First-principles data

Crystal	Symmetry	Case	Theory	Result
LiScNiSi	F-43m	+1.2% biaxial strain in the (001) plane	DFT-HSE06	lowest zone-centre optic mode frequency (negative when imaginary) 204.0 1/cm
rhodium palladium arsenide (RhPdAs)	F4̄3m	-	vdW-DF3-opt1	C44 48.43 GPa; Poisson's ratio (Hill) 0.452